Relaxed structures from a DFT study of Fe on Ge's site at the perfect screw dislocation in Ge (Fd-3m)

They can include metastable forms and reference structures, such as a clean host or a free molecule. Learned potentials proposed many of the starting structures, and made any amorphous part.

The defect in the dipole's cell (FeGe575, charge -1, net moment 3 μB), relaxed in r2SCAN:
576
Lattice="21.2816 -19.7002 2.0054 20.7081 19.7002 -2.014 0 0 16.0607" pbc="T T T"
Ge 30.176 10.246 -1.001
Ge 27.846 9.462 -0.773
Ge 13.867 6.912 -0.663
Ge 13.869 9.372 -0.732
Ge 25.534 6.182 -0.563
Ge 16.187 10.213 -0.586
Ge 23.178 10.283 -0.567
Ge 16.179 12.675 -0.553
Ge 25.487 13.586 -0.606
Ge 18.557 6.14 -0.49
Ge 20.873 6.982 -0.48
Ge 20.858 9.442 -0.524
Ge 23.166 12.745 -0.513
Ge 18.496 13.512 -0.471
Ge 18.592 3.682 -0.344
Ge 18.467 15.972 -0.334
Ge 20.775 16.823 -0.309
Ge 20.704 19.279 -0.053
Ge 14.192 -0.474 0.049
Ge 16.451 0.381 -0.034
Ge 33.652 0.372 -0.001
Ge 40.791 0.404 0.005
Ge 5.834 0.471 0.088
Ge 25.75 -3.672 0.407
Ge 14.116 -2.938 0.374
Ge 5.714 2.92 0.376
Ge 36.087 3.667 0.422
Ge 28.069 -2.843 0.538
Ge 30.251 0.381 0.473
Ge 33.794 2.802 0.597
Ge 8.048 3.672 0.63
Ge 11.826 -6.297 0.749
Ge 11.836 -3.876 0.669
Ge 8.048 6.152 0.731
Ge 30.464 -6.953 0.857
Ge 31.361 6.958 0.879
Ge 10.36 9.428 1.003
Ge 31.36 9.422 0.954
Ge 9.473 -6.992 1.086
Ge 10.362 6.958 1.087
Ge 32.766 -6.103 1.199
Ge 32.734 -3.6 1.238
Ge 29.019 6.22 1.195
Ge 12.693 10.216 1.223
Ge 29.022 3.779 1.255
Ge 26.681 10.281 1.282
Ge 26.675 12.752 1.347
Ge 7.062 -2.777 1.441
Ge 12.755 2.8 1.403
Ge 15.053 6.11 1.393
Ge 17.361 9.405 1.438
Ge 24.353 9.465 1.422
Ge 15.003 13.501 1.439
Ge 15.074 3.648 1.548
Ge 22.047 6.166 1.535
Ge 17.373 6.945 1.49
Ge 24.365 7.005 1.454
Ge 19.679 10.245 1.483
Ge 19.665 12.704 1.528
Ge 21.98 13.545 1.519
Ge 4.747 -3.645 1.565
Ge 35.079 -2.902 1.574
Ge 26.727 2.897 1.582
Ge 10.755 -0.567 1.675
Ge 19.767 2.857 1.699
Ge 22.075 3.705 1.673
Ge 21.946 16.003 1.665
Ge 34.981 -0.445 1.885
Ge 26.679 0.435 1.903
Ge 17.545 -0.452 2.034
Ge 24.407 -0.407 1.986
Ge 2.282 0.437 1.991
Ge 12.972 0.372 1.964
Ge 19.848 0.403 1.978
Ge 37.302 0.388 2.003
Ge 6.973 -0.342 2.117
Ge 20.035 -16.84 2.28
Ge 22.342 -15.986 2.3
Ge 22.239 -3.698 2.302
Ge 17.596 -2.909 2.277
Ge 24.545 -2.851 2.344
Ge 22.321 -13.527 2.435
Ge 19.96 -6.995 2.439
Ge 22.273 -6.154 2.448
Ge 15.288 -3.755 2.383
Ge 37.265 2.838 2.367
Ge 4.543 3.739 2.389
Ge 17.669 -12.747 2.482
Ge 24.636 -12.686 2.511
Ge 17.657 -10.29 2.532
Ge 24.636 -10.225 2.543
Ge 19.973 -9.452 2.485
Ge 15.301 -6.212 2.525
Ge 15.353 -13.578 2.58
Ge 26.959 -6.921 2.617
Ge 10.624 -2.893 2.615
Ge 12.986 -9.501 2.739
Ge 26.953 -9.379 2.683
Ge 12.988 -7.049 2.743
Ge 29.317 -3.646 2.68
Ge 32.56 3.677 2.686
Ge 29.297 -6.12 2.807
Ge 9.202 3.007 2.763
Ge 32.548 6.134 2.826
Ge 9.102 0.596 3.048
Ge 30.099 0.605 3.039
Ge 30.178 10.26 3.019
Ge 33.969 -7.024 3.207
Ge 8.299 -6.133 3.165
Ge 30.208 3.019 3.228
Ge 11.551 6.117 3.166
Ge 8.314 -3.657 3.285
Ge 31.635 -2.874 3.331
Ge 11.555 3.645 3.313
Ge 27.858 6.994 3.266
Ge 13.862 9.406 3.284
Ge 27.851 9.46 3.262
Ge 13.874 6.939 3.356
Ge 16.188 10.222 3.427
Ge 23.174 10.274 3.445
Ge 25.482 13.573 3.396
Ge 18.549 6.132 3.522
Ge 25.532 6.189 3.457
Ge 20.867 6.976 3.531
Ge 20.854 9.436 3.489
Ge 16.175 12.682 3.458
Ge 23.162 12.736 3.498
Ge 18.492 13.52 3.544
Ge 36.263 -3.737 3.576
Ge 3.542 -2.84 3.634
Ge 16.266 2.822 3.616
Ge 25.553 3.731 3.583
Ge 38.577 -2.904 3.695
Ge 23.245 2.889 3.702
Ge 18.58 3.672 3.667
Ge 18.463 15.98 3.683
Ge 20.771 16.826 3.71
Ge 38.532 -0.446 3.949
Ge 27.961 -0.346 3.896
Ge 3.376 -0.395 3.987
Ge 21.014 -0.422 4.014
Ge 16.312 0.374 3.988
Ge 23.3 0.434 3.977
Ge 33.979 0.386 4.032
Ge 40.835 0.403 4
Ge 20.696 19.28 3.995
Ge 13.992 -0.488 4.099
Ge 5.635 0.456 4.068
Ge 23.52 -16.809 4.28
Ge 18.869 -16.022 4.329
Ge 18.765 -3.729 4.302
Ge 21.071 -2.876 4.276
Ge 31.774 -0.573 4.343
Ge 18.792 -6.186 4.44
Ge 25.747 -3.643 4.419
Ge 14.112 -2.937 4.388
Ge 5.712 2.92 4.392
Ge 36.071 3.65 4.44
Ge 18.838 -13.561 4.467
Ge 25.808 -13.504 4.521
Ge 21.154 -12.718 4.455
Ge 21.144 -10.257 4.496
Ge 23.463 -9.416 4.536
Ge 16.478 -7.025 4.521
Ge 23.455 -6.954 4.482
Ge 28.066 -2.786 4.534
Ge 14.172 -12.774 4.636
Ge 16.483 -9.482 4.556
Ge 25.775 -6.11 4.577
Ge 11.779 -3.688 4.645
Ge 33.75 2.81 4.592
Ge 28.129 -12.687 4.694
Ge 14.168 -10.323 4.7
Ge 28.131 -10.23 4.707
Ge 7.992 3.858 4.685
Ge 11.781 -6.169 4.751
Ge 8.002 6.278 4.762
Ge 30.467 -6.983 4.884
Ge 31.357 6.966 4.896
Ge 30.459 -9.444 4.96
Ge 10.365 9.429 5.021
Ge 31.356 9.427 4.971
Ge 9.466 -6.972 5.111
Ge 10.357 6.969 5.096
Ge 32.822 -6.291 5.216
Ge 29.04 6.164 5.245
Ge 32.828 -3.87 5.282
Ge 29.041 3.694 5.342
Ge 12.695 10.21 5.272
Ge 26.665 10.303 5.293
Ge 7.071 -2.819 5.423
Ge 15.05 6.099 5.408
Ge 24.347 9.466 5.438
Ge 26.659 12.761 5.365
Ge 12.767 2.762 5.451
Ge 22.039 6.169 5.549
Ge 17.372 6.941 5.506
Ge 24.355 7.006 5.47
Ge 17.36 9.404 5.452
Ge 19.681 10.244 5.498
Ge 19.667 12.706 5.542
Ge 15.013 13.489 5.466
Ge 21.986 13.548 5.533
Ge 4.752 -3.665 5.567
Ge 35.106 -2.931 5.599
Ge 26.714 2.92 5.604
Ge 15.083 3.629 5.569
Ge 9.069 0.549 5.692
Ge 19.759 2.86 5.71
Ge 22.066 3.711 5.685
Ge 21.952 16.009 5.68
Ge 35.182 -0.468 5.948
Ge 26.809 0.469 5.901
Ge 17.541 -0.454 5.999
Ge 6.852 -0.39 5.984
Ge 24.498 -0.39 6.003
Ge 19.825 0.404 5.965
Ge 37.442 0.377 6.024
Ge 12.857 0.327 6.129
Ge 2.288 0.434 6.061
Ge 20.05 -16.842 6.293
Ge 22.355 -15.995 6.314
Ge 22.247 -3.689 6.32
Ge 17.587 -2.908 6.283
Ge 15.283 -3.757 6.402
Ge 24.558 -2.838 6.368
Ge 37.278 2.822 6.372
Ge 4.542 3.738 6.403
Ge 22.33 -13.534 6.45
Ge 17.661 -12.752 6.5
Ge 24.644 -12.692 6.527
Ge 17.653 -10.293 6.549
Ge 19.971 -9.452 6.504
Ge 19.961 -6.993 6.459
Ge 15.301 -6.214 6.532
Ge 22.277 -6.149 6.465
Ge 15.343 -13.59 6.605
Ge 24.635 -10.233 6.559
Ge 26.951 -6.953 6.625
Ge 9.202 2.874 6.631
Ge 12.98 -9.491 6.726
Ge 26.96 -9.418 6.691
Ge 12.979 -7.032 6.709
Ge 29.269 -3.666 6.669
Ge 32.511 3.64 6.722
Ge 29.274 -6.136 6.816
Ge 10.627 -3.021 6.779
Ge 32.526 6.114 6.838
Ge 31.726 -0.625 6.953
Ge 30.173 10.257 7.035
Ge 10.726 -0.611 7.064
Ge 8.278 -6.129 7.19
Ge 31.622 -3.035 7.211
Ge 11.53 6.111 7.175
Ge 33.977 -7.037 7.287
Ge 8.275 -3.659 7.334
Ge 11.513 3.637 7.297
Ge 27.835 7.034 7.254
Ge 13.868 9.372 7.306
Ge 27.839 9.482 7.26
Ge 30.193 2.884 7.358
Ge 13.867 6.911 7.371
Ge 16.187 10.211 7.446
Ge 25.489 13.581 7.425
Ge 18.558 6.14 7.541
Ge 25.525 6.194 7.47
Ge 20.859 9.442 7.507
Ge 23.179 10.281 7.464
Ge 16.178 12.673 7.483
Ge 23.165 12.744 7.517
Ge 36.275 -3.754 7.602
Ge 3.56 -2.845 7.642
Ge 16.287 2.83 7.644
Ge 25.541 3.737 7.609
Ge 20.875 6.981 7.552
Ge 18.494 13.512 7.563
Ge 38.579 -2.909 7.723
Ge 23.232 2.892 7.713
Ge 18.595 3.682 7.688
Ge 18.463 15.971 7.705
Ge 20.771 16.821 7.725
Ge 33.848 0.313 7.904
Ge 38.535 -0.456 8.016
Ge 3.511 -0.396 8.017
Ge 20.978 -0.421 8.01
Ge 27.837 -0.394 8.016
Ge 16.455 0.383 7.998
Ge 23.275 0.435 7.957
Ge 40.814 0.403 8.04
Ge 20.697 19.276 7.995
Ge 14.195 -0.471 8.081
Ge 5.831 0.469 8.121
Ge 23.517 -16.808 8.308
Ge 18.873 -16.021 8.337
Ge 18.756 -3.725 8.313
Ge 21.061 -2.876 8.287
Ge 30.049 0.558 8.268
Ge 25.747 -3.666 8.434
Ge 14.117 -2.935 8.405
Ge 5.713 2.918 8.408
Ge 36.07 3.621 8.44
Ge 18.842 -13.564 8.479
Ge 25.811 -13.504 8.547
Ge 21.155 -12.721 8.466
Ge 21.144 -10.263 8.509
Ge 23.461 -9.421 8.55
Ge 16.466 -7.028 8.537
Ge 23.452 -6.962 8.497
Ge 18.781 -6.185 8.454
Ge 16.474 -9.488 8.572
Ge 25.771 -6.128 8.59
Ge 28.064 -2.822 8.577
Ge 33.755 2.752 8.569
Ge 14.15 -12.773 8.652
Ge 14.147 -10.305 8.711
Ge 11.837 -3.873 8.701
Ge 8.047 3.669 8.661
Ge 28.124 -12.667 8.761
Ge 28.126 -10.214 8.753
Ge 11.826 -6.292 8.781
Ge 8.046 6.149 8.763
Ge 30.461 -6.974 8.896
Ge 31.356 6.967 8.917
Ge 30.462 -9.44 8.977
Ge 10.358 9.422 9.038
Ge 31.361 9.429 8.987
Ge 9.472 -6.984 9.12
Ge 10.361 6.954 9.119
Ge 32.781 -6.183 9.243
Ge 29.002 6.273 9.243
Ge 32.776 -3.716 9.327
Ge 28.995 3.854 9.318
Ge 12.691 10.207 9.269
Ge 26.681 10.284 9.323
Ge 12.756 2.801 9.435
Ge 15.053 6.111 9.427
Ge 26.675 12.754 9.383
Ge 7.061 -2.778 9.472
Ge 17.374 6.946 9.521
Ge 24.365 7.008 9.492
Ge 17.361 9.405 9.471
Ge 24.352 9.468 9.456
Ge 19.68 10.244 9.515
Ge 15.002 13.492 9.479
Ge 4.747 -3.648 9.596
Ge 35.1 -2.938 9.613
Ge 26.716 2.915 9.615
Ge 15.075 3.649 9.581
Ge 22.048 6.167 9.57
Ge 19.664 12.703 9.562
Ge 21.98 13.544 9.551
Ge 10.756 -0.566 9.706
Ge 19.77 2.858 9.734
Ge 22.079 3.706 9.712
Ge 21.944 16.002 9.699
Ge 34.991 -0.491 9.93
Ge 26.635 0.451 9.941
Ge 24.377 -0.399 10.02
Ge 2.276 0.434 10.03
Ge 12.974 0.373 9.995
Ge 19.851 0.404 10.018
Ge 37.303 0.368 10.024
Ge 17.547 -0.451 10.07
Ge 6.971 -0.342 10.149
Ge 20.04 -16.842 10.312
Ge 22.345 -15.987 10.332
Ge 22.235 -3.7 10.329
Ge 17.598 -2.909 10.309
Ge 15.289 -3.753 10.415
Ge 24.538 -2.846 10.371
Ge 37.254 2.818 10.395
Ge 4.54 3.737 10.421
Ge 22.321 -13.528 10.467
Ge 17.656 -12.767 10.512
Ge 24.635 -12.688 10.542
Ge 19.965 -9.462 10.516
Ge 19.955 -7.002 10.469
Ge 22.268 -6.158 10.478
Ge 15.335 -13.61 10.606
Ge 17.648 -10.305 10.562
Ge 24.634 -10.227 10.574
Ge 26.954 -6.926 10.646
Ge 15.302 -6.211 10.556
Ge 10.624 -2.891 10.647
Ge 26.949 -9.383 10.713
Ge 29.307 -3.657 10.705
Ge 32.553 3.629 10.707
Ge 12.987 -9.497 10.771
Ge 12.989 -7.046 10.775
Ge 29.288 -6.128 10.837
Ge 9.201 3.007 10.795
Ge 32.549 6.1 10.842
Ge 30.126 0.568 10.863
Ge 9.102 0.597 11.079
Ge 30.179 10.261 11.053
Ge 8.298 -6.13 11.199
Ge 30.205 2.971 11.225
Ge 11.55 6.117 11.199
Ge 33.966 -7.035 11.273
Ge 8.313 -3.655 11.317
Ge 31.623 -2.902 11.321
Ge 11.554 3.645 11.345
Ge 27.861 6.999 11.326
Ge 13.861 9.406 11.327
Ge 27.852 9.464 11.308
Ge 13.873 6.939 11.392
Ge 25.483 13.573 11.431
Ge 25.535 6.191 11.496
Ge 20.855 9.435 11.521
Ge 16.188 10.22 11.461
Ge 23.174 10.275 11.479
Ge 16.173 12.679 11.496
Ge 23.163 12.736 11.53
Ge 36.254 -3.75 11.633
Ge 16.268 2.821 11.648
Ge 25.563 3.733 11.628
Ge 18.549 6.132 11.555
Ge 20.867 6.976 11.565
Ge 18.49 13.519 11.577
Ge 38.564 -2.907 11.736
Ge 3.541 -2.842 11.666
Ge 23.254 2.889 11.742
Ge 18.581 3.672 11.7
Ge 18.458 15.98 11.719
Ge 20.767 16.825 11.743
Ge 28 -0.341 11.872
Ge 38.483 -0.452 12.009
Ge 3.375 -0.397 12.021
Ge 33.904 0.327 12.043
Ge 16.313 0.374 12.021
Ge 23.314 0.434 12.031
Ge 40.798 0.396 12.044
Ge 20.684 19.28 12.027
Ge 13.993 -0.488 12.131
Ge 21.023 -0.42 12.057
Ge 5.634 0.457 12.101
Ge 23.517 -16.812 12.314
Ge 18.768 -3.73 12.333
Ge 21.075 -2.877 12.308
Ge 31.68 -0.622 12.277
Ge 18.858 -16.031 12.355
Ge 25.747 -3.641 12.437
Ge 14.113 -2.937 12.419
Ge 5.712 2.921 12.424
Ge 18.833 -13.57 12.497
Ge 21.149 -12.723 12.485
Ge 21.141 -10.262 12.526
Ge 23.454 -6.956 12.511
Ge 18.791 -6.189 12.471
Ge 36.059 3.633 12.467
Ge 25.807 -13.506 12.553
Ge 16.48 -9.49 12.586
Ge 23.46 -9.419 12.566
Ge 16.477 -7.029 12.55
Ge 25.772 -6.109 12.605
Ge 28.059 -2.78 12.556
Ge 33.748 2.766 12.616
Ge 14.166 -12.79 12.662
Ge 28.128 -12.688 12.725
Ge 14.166 -10.334 12.727
Ge 28.128 -10.231 12.738
Ge 11.78 -3.688 12.676
Ge 7.991 3.86 12.716
Ge 11.782 -6.168 12.782
Ge 8.002 6.28 12.793
Ge 30.459 -6.983 12.918
Ge 31.369 6.941 12.922
Ge 30.455 -9.443 12.991
Ge 31.36 9.409 12.996
Ge 9.467 -6.971 13.144
Ge 10.356 6.973 13.128
Ge 10.363 9.435 13.053
Ge 32.798 -6.256 13.263
Ge 32.768 -3.824 13.341
Ge 29.065 6.11 13.279
Ge 12.689 10.228 13.307
Ge 26.665 10.304 13.333
Ge 29.093 3.615 13.386
Ge 15.051 6.095 13.439
Ge 26.659 12.762 13.4
Ge 7.071 -2.818 13.454
Ge 12.766 2.762 13.482
Ge 17.372 6.94 13.537
Ge 24.357 7.005 13.505
Ge 17.361 9.403 13.484
Ge 24.348 9.465 13.471
Ge 19.681 10.244 13.528
Ge 15.006 13.496 13.499
Ge 4.753 -3.665 13.599
Ge 35.065 -2.933 13.641
Ge 26.744 2.903 13.64
Ge 15.082 3.627 13.599
Ge 22.04 6.168 13.582
Ge 19.669 12.706 13.572
Ge 21.987 13.549 13.563
Ge 9.07 0.55 13.722
Ge 19.762 2.859 13.743
Ge 22.07 3.71 13.719
Ge 21.954 16.01 13.708
Ge 26.902 0.456 13.936
Ge 17.543 -0.455 14.032
Ge 35.028 -0.482 14.043
Ge 6.854 -0.389 14.014
Ge 24.562 -0.391 14.043
Ge 19.828 0.403 14.001
Ge 2.28 0.434 14.091
Ge 37.329 0.363 14.078
Ge 12.854 0.326 14.159
Ge 20.035 -16.848 14.326
Ge 22.344 -15.999 14.343
Ge 22.256 -3.688 14.35
Ge 17.59 -2.91 14.314
Ge 15.284 -3.759 14.432
Ge 24.571 -2.84 14.398
Ge 37.256 2.818 14.412
Ge 4.539 3.739 14.433
Ge 22.324 -13.539 14.48
Ge 17.656 -12.759 14.53
Ge 19.969 -9.454 14.534
Ge 19.963 -6.994 14.489
Ge 22.279 -6.149 14.495
Ge 15.339 -13.603 14.632
Ge 24.639 -12.695 14.557
Ge 17.651 -10.298 14.579
Ge 24.632 -10.236 14.588
Ge 15.301 -6.217 14.562
Ge 26.956 -9.418 14.721
Ge 12.979 -7.037 14.738
Ge 26.95 -6.952 14.652
Ge 29.277 -3.653 14.673
Ge 9.202 2.874 14.661
Ge 12.981 -9.498 14.754
Ge 29.267 -6.122 14.844
Ge 10.626 -3.022 14.809
Fe 31.716 -0.393 14.805
Ge 32.555 3.619 14.763
Ge 32.538 6.097 14.867
Ge 10.725 -0.612 15.093
Ge 8.279 -6.13 15.222
Ge 31.548 -2.762 15.186
Ge 11.53 6.112 15.205
Ge 33.963 -7.012 15.322
Ge 11.513 3.638 15.327
Ge 27.851 7.004 15.277
Ge 8.275 -3.659 15.364
Ge 30.286 2.729 15.383
Ge 36.259 -3.747 15.634
Ge 25.554 3.723 15.636
Ge 3.561 -2.843 15.671
Ge 16.285 2.827 15.673
Ge 23.242 2.887 15.743
Ge 38.566 -2.906 15.755
Ge 38.502 -0.451 16.039
Ge 3.514 -0.394 16.042
Ge 20.996 -0.421 16.039
Ge 23.304 0.429 15.983
Ge 27.965 -0.407 16.076
Ge 23.513 -16.807 16.337
Ge 18.76 -3.724 16.344
Ge 21.068 -2.876 16.317
Ge 18.857 -16.029 16.368
Ge 18.836 -13.568 16.509
Ge 21.151 -12.724 16.495
Ge 21.143 -10.265 16.539
Ge 23.453 -6.964 16.528
Ge 18.784 -6.184 16.485
Ge 25.811 -13.501 16.576
Ge 16.476 -9.487 16.602
Ge 23.46 -9.423 16.579
Ge 16.468 -7.028 16.566
Ge 25.772 -6.132 16.619
Ge 14.156 -12.775 16.681
Ge 14.149 -10.307 16.74
Ge 28.124 -12.662 16.791
Ge 28.129 -10.206 16.782
Ge 30.464 -9.424 17.007
